DFT results

Q: What does vdW-DF2 give for a neutral P interstitial in Ba2P7Br [P21/m] (40-atom cell, from the pure elements) (remark: doubtful: it includes the strain energy of another functional's geometry)?
A: The E_f is 2.49 eV.

Q: What does HSE06 give for Be₂MgHg₂Se₃Te₂ [Cm] (remark: doubtful: it includes the strain energy of another functional's geometry)?
A: The mixing energy relative to Hg₂Be₃Se₃Te₂ and Hg₂Mg₃Se₃Te₂ in the Cm structure is 39.42 meV per atom.

Q: What does MACE-MPA-0 (machine-learned potential) give for the Ir₅Ta(100) surface [Cmmm] (7.7 Å slab)?
A: The surface formation energy is 2.84 J/m2.

Q: What does rev-vdW-DF2 give for the ordered In₀.₂Al₀.₈As₀.₈Sb₀.₂(11-20) surface [R3m] (8.3 Å slab)?
A: The calculated bandgap energy is 1.04 eV.

Q: What does MACE-MPA-0 (machine-learned potential) give for the Zn₄Sc₅La(110) surface [P4/mmm] (7.0 Å slab)?
A: The surface formation energy is 1.11 J/m2.

Q: What does PET-OMAD-S (machine-learned potential) give for a Cd substitutional on Ir (Cd_Ir) (site 2 of 2) in IrTa [Pmma] (1 in every 12 substituted)?
A: The substitution energy E_sub is 2.29 eV.

Task: estimate the r²SCAN result for the Mo₅Ti₂(0001) surface [R-3m] (6.4 Å slab).
Answer: vacuum work function 3.72 eV

Task: estimate the PBEsol result for the ZnCd₂Te₃(010) surface [Cc] (13.5 Å slab).
Answer: surface formation energy 0.29 J/m2

Q: What does r²SCAN give for the (110) surface of AgCu5 [Amm2] (5.5 Å film) (remark: doubtful)?
A: The DOS within ~0.2 eV of EF is 0.311 states/eV per atom.

Q: What does r²SCAN+SOC give for a neutral Cu-on-Sb antisite (site 1 of 2) in Pd12CuSb3 [P4/mmm] (32-atom cell)?
A: The DOS within ~0.4 eV of EF is 0.710 states/eV per atom.

Q: What does LDA give for a Sb substitutional on Si (Sb_Si) (site 4 of 4) in SiO₂ [C2] (Sb doping level: 25%)?
A: The total spin moment per cell is 1 Bohr magnetons and the largest on-site spin moment is 0.397 Bohr magnetons.

Q: What does LDA give for the HT-PtTiGe(010) surface [Pnma] (5.8 Å slab)?
A: The vacuum work function is 4.77 eV.

Q: What does r²SCAN+SOC give for La3RhAl3Sn2 [P31m]?
A: The DOS within ~0.4 eV of EF is 0.432 states/eV per atom.

Q: What does PBEsol give for the NiPd₄Fe₄(001) surface [I4/mmm] (7.2 Å slab) (remark: doubtful)?
A: The spin polarisation of the electronic states near the Fermi level is -63.98 %.

Task: estimate the r²SCAN result for a (111) film of YbTl3 (about 8 Å thick) (remark: 4f levels left out).
Answer: calculated bandgap energy 0.00 eV

Q: What does r²SCAN give for Na3AgAu2C6 [C2/m]?
A: The calculated bandgap energy is 1.26 eV.